First-principles data

ZrN (zirconium mononitride) in Fm-3m, Rh_{i} defect by r2SCAN (remark: not checked against measurements; it pushes an atom of N off its site) => solution energy (against bulk Rh) 7.72 eV
Ta2N in P-31m, Cd on Ta's site by optB86b-vdW on r2SCAN geometries (remark: not checked against measurements) => solution energy (against bulk Cd and bulk Ta) 3.29 eV
Ti2CN in I41/amd, B bound to the N vacancy, B–Ti coordination 6, one C shifted from its own site onto the N sublattice, vacancy formation included, B supplied by B2H6 giving off H2, removed N referenced to the element by RPBE on rescaled r2SCAN geometries (remark: not checked against measurements) => solution energy (without zero-point energy) 2.39 eV, solution energy (with zero-point energy from r2SCAN) 2.08 eV
RhSi (rhodium monosilicide) in Pnma, Na_{Si} defect by r2SCAN (remark: not checked against measurements) => solution energy (against bulk Na and bulk Si) 3.27 eV
MoSi2 in I4/mmm, Cd on Si's site by PBEsol on r2SCAN geometries (remark: not checked against measurements; may not be converged with the cell's size) => solution energy (against bulk Cd and bulk Si) 2.72 eV
NbSi2 (niobium disilicide) in P6222, Na_{Nb} defect by RPBE on r2SCAN geometries (remark: not checked against measurements) => solution energy (against bulk Na and bulk Nb) 4.14 eV
NiSi2 in Fm-3m, Sb on Ni's site, rich limits set by the pure elements or spontaneous vacancies, ignoring other compounds by RPBE on r2SCAN geometries (remark: not checked against measurements) => solution energy (Ni-rich, Sb from bulk Sb) 5.07 eV, solution energy (Si-rich, Sb from bulk Sb) 4.13 eV
amorphous Hf2Si2O5N2 with one added Ni atom, net charge -1, Fermi energy at midgap, cell average over ground-state sites by HSE06 on r2SCAN geometries (remark: not checked against measurements; a learned potential made the glass) => solution energy (against a free Ni atom) -0.90 eV
tantalum nitride Ta4N3 in I4/mmm, Re_{Ta} defect, B1-derived structure with ordered vacancies, energetically preferred inequivalent site by PBEsol on r2SCAN geometries (remark: not checked against measurements) => solution energy (against bulk Re and bulk Ta) 2.20 eV
non-crystalline TiSi2O6, one Xe atom, lowest-energy interstitial site of one cell, centre 3.02 Å from the nearest pristine host atom, shortest contact with the host Xe···O 3.22 Å by PBE0-D3(BJ) on r2SCAN+rVV10 geometries (remark: not checked against measurements; a learned potential made the glass) => solution energy (from the free gas, negative if bound) -0.23 eV
Ni2Si in Pnma, Mg on Si's site by r2SCAN (remark: not checked against measurements) => solution energy (against bulk Mg and bulk Si) 1.15 eV
Au (gold) in Fm-3m, bound vacancy–carbon pair, C neighboring 5 Au, incl. vacancy formation, μ_C from CH4 with H2 as product by PBEsol on rescaled r2SCAN geometries (remark: not checked against measurements) => solution energy (without zero-point energy) 5.82 eV, solution energy (with zero-point energy from r2SCAN) 5.25 eV
Ni3Si (trinickel silicide) in Pm-3m, Bi_{Si} defect, chemical-potential range limited by precipitation of the pure elements or by vacancies forming spontaneously, without other compounds as competing phases by RPBE on r2SCAN geometries (remark: not checked against measurements) => solution energy (Ni-rich, Bi from bulk Bi) 1.42 eV, solution energy (Si-rich, Bi from bulk Bi) 3.13 eV
an extra Rh atom in amorphous GeSe2, charge +3, Fermi level at mid-gap, mean over cells' lowest sites by PBEsol on r2SCAN geometries (remark: not checked against measurements; a learned potential made the glass; the guest binds to a flaw of the glass in some cells; the glass settled further in some cells; charge or spin leaves the guest in some cells) => solution energy (against bulk Rh) 1.72 eV, solution energy (against a free Rh atom) -4.95 eV
Zr (zirconium) in P63/mmc, F_{i} defect, energetically favored site, fluorine surrounded by 6 Zr, supplied by HF decomposition giving off H2 by PBEsol on rescaled r2SCAN geometries (remark: not checked against measurements) => solution energy (without zero-point energy) -0.96 eV, solution energy (with zero-point energy from r2SCAN) -1.02 eV
niobium nitride Nb4N3 in I4/mmm, Sc_{Nb} defect, lowest of the nonequivalent sites, elemental-reference or zero-vacancy-energy bounds for the rich limits, equilibrium with other compounds disregarded by optB86b-vdW on r2SCAN geometries (remark: not checked against measurements) => solution energy (Nb-rich, Sc from bulk Sc) -1.63 eV, solution energy (N-rich, Sc from bulk Sc) -3.64 eV